Computed values

Crystal, Space group, Functional, Calculated bandgap [eV]
CaCO3, Pnma, HSE06@PBE, 6.93